First-principles data

Q: What does DFT (r2SCAN) give for La5Cu2Au3Al15 [I4mm]?
A: The (ρλ)_max (worst transport axis) is 32.1 ×10⁻¹⁶ Ω m².

Task: estimate the DFT (r2SCAN) result for Fe5Si3 [I4/mcm].
Answer: (ρλ)_max (worst transport axis) 49.9 ×10⁻¹⁶ Ω m²

Q: What does DFT (r2SCAN) give for Sc4RuPd2In [R-3m]?
A: The (ρλ)_max (worst transport axis) is 13.1 ×10⁻¹⁶ Ω m².

Q: What does DFT (r2SCAN) give for AgGa2 [P4/mmm]?
A: The (ρλ)_max (worst transport axis) is 10.8 ×10⁻¹⁶ Ω m².

Task: estimate the r2SCAN+rVV10 result for In2GaTe4 [I-42m].
Answer: (ρλ)_max (worst transport axis) 66.7 ×10⁻¹⁶ Ω m²

Q: What does DFT (r2SCAN) give for CaLa2MgIr [P4/mmm]?
A: The (ρλ)_max (worst transport axis) is 33.1 ×10⁻¹⁶ Ω m².

Q: What does DFT (r2SCAN) give for Sr5Ni2 [C2/c]?
A: The (ρλ)_max (worst transport axis) is 53.0 ×10⁻¹⁶ Ω m².

Q: What does DFT (r2SCAN) give for Ti6Rh5Zn [C2/m]?
A: The (ρλ)_max (worst transport axis) is 28.5 ×10⁻¹⁶ Ω m².

Task: estimate the DFT (r2SCAN) result for Hf2PdZn [P4/mmm].
Answer: (ρλ)_max (worst transport axis) 11.7 ×10⁻¹⁶ Ω m²

Task: estimate the DFT (r2SCAN) result for epsilon-Yb2S3.
Answer: (ρλ)_max (worst transport axis) 278 ×10⁻¹⁶ Ω m²

Q: What does r2SCAN+U give for BaLaTi2O6 [P4/mmm]?
A: The (ρλ)_max (worst transport axis) is 30.6 ×10⁻¹⁶ Ω m² and the spin polarization of the current is 100 %.

Task: estimate the DFT (r2SCAN) result for BaPa4O10 [I4/mmm].
Answer: (ρλ)_max (worst transport axis) 609 ×10⁻¹⁶ Ω m² and spin polarization of the current 57 %